Computed values

[DFT (r2SCAN)] Cl3 Sc1, sheet: electron affinity (EA) = 4.18 eV